Computed values

Task: estimate the DFT-HSE06 result for Fe on Mg's site in MgO in Fm-3m (charge +1, spin 5/2, about Oh symmetry, nucleus: Fe with 6 O at 2.05 Å, part of the defect and with the most spin) (remark: transition-metal guests' couplings missed their lab check; the orbital term is left out, and may be large).
Answer: smallest-magnitude eigenvalue of the iron-57 hyperfine A-tensor -21.0 MHz, principal component of the ⁵⁷Fe hyperfine tensor (second largest in magnitude) -21.0 MHz, ⁵⁷Fe HFC tensor eigenvalue of greatest magnitude -21.0 MHz and core spin-polarisation part of the isotropic HFCC a_iso of ⁵⁷Fe -29.7 MHz

Q: What does DFT-HSE06 give for Fe on Ga's site next to interstitial Li in β-Ga2O3 in C2/m (charge +1, spin 5/2, on the Ga site with 6 O at a mean 2.00 Å, about C1 symmetry, nucleus: Fe with 6 O at 1.94 to 2.15 Å, part of the defect and with the most spin) (remark: transition-metal guests' couplings missed their lab check; the orbital term is left out, and may be large)?
A: The smallest-magnitude eigenvalue of the iron-57 hyperfine A-tensor is -20.6 MHz, the principal component of the ⁵⁷Fe hyperfine tensor (second largest in magnitude) is -20.9 MHz, the ⁵⁷Fe HFC tensor eigenvalue of greatest magnitude is -20.9 MHz and the core spin-polarisation part of the isotropic HFCC a_iso of ⁵⁷Fe is -30.1 MHz.